First-principles data

Calculations on AgCoF3 (C2/c) with r2SCAN+U yield a cell volume per atom of 12.5 A^3/atom.
Calculations on Cs3Ag(CN)2 (P-3m1) with r²SCAN yield a crystal density of 3.88 g/cm^3, a signed distance to the hull of all other phases (positive above) of 131 meV atom⁻¹ and a cohesive energy of 3.95 eV atom⁻¹.
With r²SCAN, we obtain for Nb2Ir5Pd (P4/mmm) a cell volume per atom of 14.9 A^3/atom.
With r2SCAN+rVV10, we obtain for VPO4 (Pmn21) an enthalpy of formation of -2.53 eV atom⁻¹.
With r²SCAN, we obtain for CuCoF6 (Pnn2) a largest site-resolved magnetic moment of 1.13 μB, a net magnetization of 0.00 T and a min(E_non-FM) − EFM of -36 meV per magnetic atom.
With r2SCAN+U, we obtain for Mn2ScMoO6 (R3) an enthalpy of formation of -2.46 eV atom⁻¹.
Calculations on CrSbTe (Pmn21) with r2SCAN+rVV10 yield a largest site-resolved magnetic moment of 3.08 μB, a net magnetization of 0.47 T, a spin polarization ratio at the Fermi energy (absolute value) of 51 % and a min(E_non-FM) − EFM of 7.4 meV per magnetic atom.
Calculations on LuCu2O4 (I41/a) with r²SCAN yield a calculated smallest valence-to-conduction band separation at the same k-point of 0.45 eV.
Calculations on CoMnPN3 (Cc) (transition: Néel) with r2SCAN+rVV10 fit to orders, Monte Carlo yield a Néel temperature TN from a fit to the energies of magnetic orderings of 539 K.
With r2SCAN+U, we obtain for Ca4Mn3O7 (R3) a crystal density of 4.13 g/cm^3.
Calculations on BiThGeTaO8 (I-4) with r²SCAN yield an enthalpy of formation of -2.68 eV atom⁻¹.
Calculations on Sr3AsTe2 (P63/mcm) with GGA-PBE yield a magnetic moment of 0.00 μB per atom.
With r²SCAN, we obtain for ordered Ba0.5Ca0.5SO4 (P321) a crystal density of 3.25 g/cm^3 and a cohesive energy of 5.11 eV atom⁻¹.
With r²SCAN, we obtain for ZnPdF6 (R-3) a crystal density of 4.91 g/cm^3, a signed distance to the hull of all other phases (positive above) of -79 meV atom⁻¹ and a cohesive energy of 3.26 eV atom⁻¹. In experiments on it, the density is 4.9 g/cm³ (LiSbF6 type, X-ray).
Calculations on NaLi2PO4 (Cmc21) with HSE yield a calculated electronic band gap of 7.13 eV.
With r²SCAN, we obtain for Ba3Al4 (I4/mmm) a magnetic moment of 0.00 μB per atom.
With r²SCAN, we obtain for RbCd2Tl2 (I4/mmm) a crystal density of 7.39 g/cm^3, a signed distance to the hull of all other phases (positive above) of 60 meV atom⁻¹, a cohesive energy of 1.48 eV atom⁻¹ and a DOS(EF) of 0.50 per eV per atom.
Calculations on CdCl2-type CoCl2 (transition: Néel) with r2SCAN+U+rVV10 fit to orders, mean field yield a MFA antiferromagnetic transition temperature T_N by energy-mapping analysis of 35 K.
Calculations on Sr2BiFeO6 (R3) with r2SCAN+U (remark: the magnetic order is undecided) yield a magnetic moment of 0.40 μB per atom.
With r²SCAN, we obtain for Mg4Ni5Si3 (Amm2) a bulk modulus K of 135 GPa.
Calculations on MnVO3F3 (P1) with GGA-PBEsol yield an enthalpy of formation of -2.28 eV atom⁻¹.
Calculations on TiBe (Pm-3m) (no spin) with r²SCAN yield an enthalpy of formation of -0.16 eV atom⁻¹.
Calculations on ReO3 (Fd-3m) with GGA-PBE yield a bulk modulus K of 129 GPa. In the lab, ReO3 (monoclinic) shows a bulk modulus of 96 GPa.
Calculations on Tl3Ag5Te4 (Pm) with GGA-PBE yield a crystal density of 7.88 g/cm^3, a signed distance to the hull of all other phases (positive above) of 36 meV atom⁻¹ and a cohesive energy of 2.50 eV atom⁻¹.
Calculations on MgNi4B (P6/mmm) with r²SCAN yield a cell volume per atom of 11.4 A^3/atom.
With r²SCAN, we obtain for Cs6NaSbTe (Imm2) a magnetic moment of 0.00 μB per atom.
With GGA-PBE, we obtain for KBa2SnS4Cl (I4/mcm) a crystal density of 3.63 g/cm^3, a signed distance to the hull of all other phases (positive above) of 20 meV atom⁻¹ and a cohesive energy of 3.94 eV atom⁻¹. Measurements on KBa2SnS4Cl (phase not stated) find a density of 3.924 g/cm³ (calculated from X-ray cell).
Calculations on Gd2Rh6B (R3m) with r²SCAN yield an enthalpy of formation of -0.62 eV atom⁻¹.
With rev-vdW-DF2, we obtain for Sr2N (R-3m) a crystal density of 3.63 g/cm^3, a signed distance to the hull of all other phases (positive above) of -88 meV atom⁻¹ and a DOS(EF) of 0.34 per eV per atom. Experimentally, it has a density of 3.547 g/cm³ (X-ray).
With HSE, we obtain for CaBiBr2 (P-3m1) a calculated electronic band gap of 0.41 eV.
Calculations on InSiTe3 (P-31m) with r2SCAN+rVV10 yield an enthalpy of formation of -0.30 eV atom⁻¹.
With r²SCAN, we obtain for Li4Ni3GaGe2 (R-3m) a cell volume per atom of 12.0 A^3/atom.